DFT results

orthorhombic Ru₃CuAl₆ intermetallic in No. 38, neutral aluminum-on-ruthenium antisite defect (AlRu) (next to 9 Al, 4 Cu and 1 Ru), vs. pure elements, 30 atoms/cell; vdW-DF3-opt2 (remark: doubtful: it includes the strain energy of another functional's geometry); defect formation enthalpy ΔHf 1.58 eV
ScIn6GaN8 in Pm, neutral In vacancy (site 5 of 6), 32-atom cell, from the pure elements; SevenNet-l3i5 (machine-learned potential); defect formation enthalpy ΔHf 6.20 eV
trigonal Au₂Cu₄Sn₅Bi intermetallic in No. 156, neutral tin vacancy (VSn) (site 3 of 5), vs. pure elements, 36 atoms/cell; SOGGA (remark: doubtful: it includes the strain energy of another functional's geometry); defect formation enthalpy ΔHf 1.91 eV
InGa2N2As in Imm2, neutral Ga vacancy (next to 4 N), 30-atom cell, from the pure elements; PET-OMat-S (machine-learned potential); defect formation enthalpy ΔHf 2.03 eV
hexagonal V₂Ir₃Pt₃ intermetallic in No. 187, neutral iridium-on-platinum antisite defect (Ir_Pt), vs. pure elements, 24 atoms/cell; PBEsol; defect formation enthalpy ΔHf -0.21 eV
monoclinic In₃GaAl₂P₆ (indium gallium aluminum phosphide) in No. 8, neutral copper in an interstitial position (Cuᵢ), vs. pure elements, 36 atoms/cell; LDA (remark: doubtful: it includes the strain energy of another functional's geometry); defect formation enthalpy ΔHf 1.68 eV
tetragonal Ca₂SnBi₄ intermetallic in No. 139, neutral bismuth vacancy (VBi), vs. pure elements, 28 atoms/cell; r2SCAN+D3(BJ)+SOC (remark: doubtful: it includes the strain energy of another functional's geometry); defect formation enthalpy ΔHf 0.78 eV
trigonal Cd₇HgS₆Te₂ in No. 156, neutral tellurium vacancy (VTe) (site 2 of 2), vs. pure elements, 48 atoms/cell; vdW-DF-cx (remark: doubtful: it includes the strain energy of another functional's geometry); defect formation enthalpy ΔHf 1.22 eV
hexagonal Ta₄Cr₃ intermetallic in No. 191, neutral tantalum vacancy (VTa) (14-fold site), supercell size: 28 atoms, chemical potential limit: Cr-rich; r2SCAN; defect formation enthalpy ΔHf 3.58 eV
tetragonal La₂Ir₃NiP₄ (lanthanum iridium nickel phosphide) in No. 115, neutral phosphorus-on-nickel antisite defect (PNi), vs. pure elements, 40 atoms/cell; PET-OMat-S (machine-learned potential); defect formation enthalpy ΔHf 0.60 eV
tetragonal TiCu₆GeSe₈ in No. 119, neutral copper-on-selenium antisite defect (CuSe) (next to 3 Cu and 1 Ge), vs. pure elements, 32 atoms/cell; HSE06 (remark: doubtful: it includes the strain energy of another functional's geometry); defect formation enthalpy ΔHf 1.75 eV
monoclinic Hf₂ZrNbS₈ (hafnium zirconium niobium sulfide) in No. 6, neutral interstitial sulfur (Sᵢ), vs. pure elements, 24 atoms/cell; r2SCAN (remark: doubtful: it includes the strain energy of another functional's geometry); defect formation enthalpy ΔHf 1.35 eV
perovskite KNiF3 in Pm-3m, neutral K vacancy, 40-atom cell, from the pure elements; PBEsol (remark: doubtful: two programs disagree under PBEsol); defect formation enthalpy ΔHf 4.22 eV
orthorhombic Rb₂CuTaS₄ (rubidium copper tantalum sulfide) in No. 70, neutral sulfur vacancy (VS), vs. pure elements, 32 atoms/cell; HSE06 (remark: doubtful: it includes the strain energy of another functional's geometry); defect formation enthalpy ΔHf 3.60 eV
rhombohedral MgZn₆O₇ (magnesium zinc oxide) in No. 146, neutral oxygen vacancy (VO) (site 2 of 3), vs. pure elements, 28 atoms/cell; MACE-MPA-0+D3(BJ) (machine-learned potential); defect formation enthalpy ΔHf 4.79 eV
rhombohedral K₂TlSbCl₆ in No. 146, neutral potassium vacancy (VK) (site 2 of 2), vs. pure elements, 30 atoms/cell; PBEsol; defect formation enthalpy ΔHf 3.94 eV
hexagonal Hf₄SiN₃ in No. 194, neutral helium in an interstitial position (Heᵢ), vs. pure elements, 64 atoms/cell; r2SCAN+SOC (remark: doubtful: it includes the strain energy of another functional's geometry); defect formation enthalpy ΔHf 2.99 eV
La2ScPdO6 in C2/m, neutral O vacancy (3-fold site), 30-atom cell, from the pure elements; vdW-DF2 (remark: doubtful: it includes the strain energy of another functional's geometry); defect formation enthalpy ΔHf 2.69 eV
SnGe2C in P-6m2, neutral Ge-on-Sn antisite, 32-atom cell, from the pure elements; r2SCAN; defect formation enthalpy ΔHf 0.50 eV
hexagonal Ni₃Ge (nickel germanide) in No. 194, neutral germanium-on-nickel antisite defect (GeNi), supercell size: 24 atoms, chemical potential limit: Ni-rich; r2SCAN+rVV10; defect formation enthalpy ΔHf 1.65 eV
orthorhombic La₂RhGe (lanthanum rhodium germanide) in No. 38, neutral interstitial rhodium (Rhᵢ), vs. pure elements, 24 atoms/cell; HSE06 (remark: doubtful: it includes the strain energy of another functional's geometry); defect formation enthalpy ΔHf -0.07 eV
orthorhombic MgCdZn₂Se₄ (magnesium cadmium zinc selenide) in No. 25, neutral interstitial selenium (Seᵢ), vs. pure elements, 32 atoms/cell; r2SCAN+D4; defect formation enthalpy ΔHf 1.58 eV
tetragonal Sc₂Zr₂Ag intermetallic in No. 139, neutral zirconium vacancy (VZr), vs. pure elements, 25 atoms/cell; r2SCAN+D3(BJ)-ATM; defect formation enthalpy ΔHf 2.46 eV
rhombohedral Au₂GeSb in No. 166, neutral germanium-on-antimony antisite defect (GeSb), vs. pure elements, 28 atoms/cell; r2SCAN; defect formation enthalpy ΔHf 0.42 eV
trigonal HfNb₃V₂N₆ (hafnium niobium vanadium nitride) in No. 156, neutral nitrogen vacancy (Vac_N) (site 1 of 6), vs. pure elements, 48 atoms/cell; LDA (remark: doubtful: it includes the strain energy of another functional's geometry); defect formation enthalpy ΔHf 2.90 eV
Pb6Se5Te in Pmmm, neutral Se vacancy (site 1 of 3), 24-atom cell, from the pure elements; MS1 (remark: doubtful: it includes the strain energy of another functional's geometry); defect formation enthalpy ΔHf 2.32 eV
monoclinic RuFeTe₄ (ruthenium iron telluride) in No. 10, neutral ruthenium vacancy (VRu), vs. pure elements, 24 atoms/cell; r2SCAN (remark: doubtful); defect formation enthalpy ΔHf 1.87 eV
tetragonal Hf₁₂ZrAl₃ intermetallic in No. 123, neutral zirconium-on-aluminum antisite defect (ZrAl) (site 2 of 2), vs. pure elements, 32 atoms/cell; PBEsol; defect formation enthalpy ΔHf 1.64 eV
orthorhombic Zr₂PdSi₂ (zirconium palladium silicide) in No. 71, neutral palladium vacancy (VPd), vs. pure elements, 35 atoms/cell; LDA (remark: doubtful: it includes the strain energy of another functional's geometry); defect formation enthalpy ΔHf 2.91 eV
hexagonal Ta₂CN in No. 187, neutral carbon vacancy (VC), vs. pure elements, 36 atoms/cell; PET-OMat-S (machine-learned potential); defect formation enthalpy ΔHf 2.52 eV
Ta2TiC3 in P-3m1, neutral Ti-on-Ta antisite (site 1 of 2), 48-atom cell, from the pure elements; PBEsol; defect formation enthalpy ΔHf -0.93 eV
hexagonal LaPt₆Ga₄ intermetallic in No. 187, neutral platinum vacancy (VPt) (11-fold site), vs. pure elements, 33 atoms/cell; HSE06 (remark: doubtful: it includes the strain energy of another functional's geometry); defect formation enthalpy ΔHf 1.67 eV